First-principles data

Formula; Symmetry; Theory; Bulk modulus [GPa]; observed
Na2BaCuV2O8; C2/c; r2SCAN; 73; -
ruthenium tetraoxide; P-43n; r²SCAN+rVV10; 17; -
Ca2As3; P2/c; r2SCAN; 46; -
indium monobismuthide; P4/nmm; r2SCAN; 30; -
Mn12Ge4N3; P4/m; r2SCAN; 84; -
TiRu3Be8; P3m1; r2SCAN; 198; -
MoBr2Cl2; Immm; r²SCAN+D4; 18; -
calcium iron arsenide; I4/mmm; r2SCAN; 62; -
Ti2CuGa; P4/mmm; r2SCAN; 130; -
pyrite-type SiP2; Pa-3; r2SCAN; 120; SiP2 (phase not stated): bulk modulus = 128.4 GPa (298 K)
Ge2Mo2O7; C2/m; r²SCAN+U; 157; -
AsTe; Fm-3m; r²SCAN+rVV10; 71; -